First-principles data

When B2 AlIr (Pm-3m) (+1% uniaxial deformation along [110]) is calculated with LDA (remark: doubtful), the density of states within about 0.2 eV of the Fermi level is 0.325 states/eV per atom and the mean Fermi velocity is 4.030 10⁵ m/s.
When CoV (Pm-3m) (+1% uniaxial strain along [110]) is calculated with OFR2, the density of states within about 0.2 eV of the Fermi level is 0.717 states/eV per atom, the mean Fermi velocity is 2.806 10⁵ m/s, the spin polarisation near the Fermi level is 71.69 %, the largest spin moment on one atom is 1.306 μB, the energy relative to the unstrained cell is 0.817 meV/atom and the uniaxial stress, positive in tension is 2.525 GPa.
We ran HSE06 on AsW (Pnma) and found that its density of states within about 0.2 eV of the Fermi level is 0.300 states/eV per atom, its shear modulus (Hill average) is 96.89 GPa, its Young's modulus (Hill average) is 251.7 GPa, its Poisson's ratio (Hill average) is 0.299, its longitudinal speed of sound in a polycrystal is 5.024 km/s and its transverse speed of sound in a polycrystal is 2.690 km/s.
We ran PBEsol on CoNi3Ru6 (P4mm) and found that its density of states within about 0.2 eV of the Fermi level is 1.363 states/eV per atom, its spin polarisation near the Fermi level is -5.27 % and its largest spin moment on one atom is 0.776 μB.
We ran v2-sregTM on K2N2Cl (C2/m) (+2.25% uniaxial strain along [100]) and found that its density of states within about 0.2 eV of the Fermi level is 0.538 states/eV per atom.
We ran AM05 on ordered Ta0.5Nb0.5CoSi2 (P-4m2) and found that its density of states within about 0.2 eV of the Fermi level is 0.805 states/eV per atom.
We ran PBEsol on Al4CoNi2Pt (Amm2) and found that its density of states within about 0.2 eV of the Fermi level is 0.466 states/eV per atom, its spin polarisation near the Fermi level is -4.46 % and its largest spin moment on one atom is 0.387 μB.
When GaNi3 (I4/mmm) is calculated with r2SCAN+rVV10 (remark: doubtful: the average over energy may be far from the value at the Fermi level itself, and can even change the other way), the density of states within about 0.2 eV of the Fermi level is 1.310 states/eV per atom.
We ran r2SCAN on trigonal BaSi2 (P-3m1) (+1.5% biaxial strain in the (11-20) plane) and found that its density of states within about 0.2 eV of the Fermi level is 0.267 states/eV per atom, its mean Fermi velocity is 5.641 10⁵ m/s, its energy relative to the unstrained cell is 3.637 meV/atom and its mean in-plane stress, positive in tension is 1.639 GPa.
When BaGeRhSr (R3m) is calculated with r2SCAN, the density of states within about 0.2 eV of the Fermi level is 0.999 states/eV per atom.
When ordered NbPd2In0.5Ga0.5 (Pmmm) ([001]–[100] shear strain: +4.5%) is calculated with r2SCAN, the density of states within about 0.2 eV of the Fermi level is 0.614 states/eV per atom, the energy relative to the unstrained cell is 9.254 meV/atom and the shear stress is 4.081 GPa.
When Co3Cu2In (C2/m) is calculated with TM, the density of states within about 0.2 eV of the Fermi level is 0.749 states/eV per atom, the spin polarisation near the Fermi level is -63.71 % and the largest spin moment on one atom is 1.569 μB.